Calculated properties

ωB97M-V with measured sublimation enthalpies predicts that the reaction Rh(CH2CHCH2)3(g) + 9/4 chd(g) → Rh(s) + 15/4 C6H6(g) + 21/4 H2(g) (chd: 1,3-cyclohexadiene) (remark: this method missed its lab check) has a reaction enthalpy at 298 K of -2.26 eV.
CCSD(T) with measured sublimation enthalpies and rev-vdW-DF2's formation energy of the solid predicts that the formation of solid NiAl from Ni(CO)4(g) and 2 Al(CH3)2Cl(g) with release of Al(CH3)Cl2(g), 4 CO(g) and 3 CH3(g) has a reaction enthalpy at 298 K of 5.78 eV.
ωB97M(2) with measured sublimation enthalpies predicts that the reaction Pt(CH3)2(CO)2(g) + 5/2 O2(g) → Pt(s) + 2 CO2(g) + 2 CO(g) + 2 H2(g) + H2O(g) (remark: the same calculation in ωB97M-V missed its lab check) has a reaction enthalpy at 298 K of -10.15 eV.
ωB97M(2) with measured sublimation enthalpies and rev-vdW-DF2's formation energy of the solid predicts that the reaction Co(EtCp)2(g) + Si2Cl6(g) + 8 H2(g) → CoSi2(s) + 7 C2H4(g) + 6 HCl(g) (remark: the same calculation in ωB97M-V missed its lab check) has a reaction enthalpy at 298 K of 6.14 eV.
ωB97M-V with measured sublimation enthalpies and rev-vdW-DF2's formation energy of the solid gives the reaction Sc(Me-amd)Cp2(g) + 2 SiHCl3(g) → ScSi(s) + SiCl4(g) + 5/2 CpH(g) + 1/4 C2H2(g) + HCN(g) + 5/4 H2(g) + 1/2 N2(g) + 2 HCl(g) (Me-amd: N,N'-dimethylacetamidinate) (remark: this method missed its lab check) a reaction enthalpy at 298 K of 6.78 eV.
ωB97M(2) with measured sublimation enthalpies and rev-vdW-DF2's formation energy of the solid gives the formation of solid Ti5Si3 via 5 Ti(C6H6)2(g) + 3 SiH4(g) → Ti5Si3(s) + 10 C6H6(g) + 6 H2(g) (remark: the same calculation in ωB97M-V missed its lab check) a reaction enthalpy at 298 K of -6.86 eV.
ωB97M-V with measured sublimation enthalpies predicts that the reaction 1/4 [CuCl]4(g) + 1/4 B2H6(g) → Cu(s) + 1/2 BHCl2(g) + 1/2 H2(g) (remark: this method missed its lab check) has a reaction enthalpy at 298 K of -0.38 eV.
ωB97M(2) with measured sublimation enthalpies gives the reaction Ni(tmeda)Cl2(g) + 2 AlH3(N(CH3)3)(g) → Ni(s) + 2 AlCl(g) + 2 N(CH3)3(g) + 2 C2H2(g) + 2 HCN(g) + 8 H2(g) (tmeda: tetramethylethylenediamine) (remark: the same calculation in ωB97M-V missed its lab check) a reaction enthalpy at 298 K of 10.51 eV.
ωB97M-V with measured sublimation enthalpies and rev-vdW-DF2's formation energy of the solid gives the reaction 2 NiCp2(g) + 3/2 [AlCl3]2(g) + 13/2 H2(g) → Ni2Al3(s) + 4 CpH(g) + 9 HCl(g) (remark: this method missed its lab check) a reaction enthalpy at 298 K of 6.83 eV.
ωB97M-V with measured sublimation enthalpies predicts that conversion of one W(C6H6)2(g) with 6 HCHO(g) to W(s), releasing 6 C2H2(g), 6 CO(g) and 6 H2(g) (remark: this method missed its lab check) has a reaction enthalpy at 298 K of 10.31 eV.
CCSD(T) with measured sublimation enthalpies and rev-vdW-DF2's formation energy of the solid gives the reaction Cu(P(CH3)3)(acac)(g) + 3 Al(CH3)3(g) → CuAl2(s) + Al(acac)(CH3)2(g) + P(CH3)3(g) + 7 CH3(g) (acac: acetylacetonate) a reaction enthalpy at 298 K of 9.23 eV.
CCSD(T) with measured sublimation enthalpies gives the reaction MoO2(acac)2(g) + 11 N2H4(g) → Mo(s) + 4 HCN(g) + 6 CO(g) + 18 NH3(g) (acac: acetylacetonate) a reaction enthalpy at 298 K of -8.72 eV.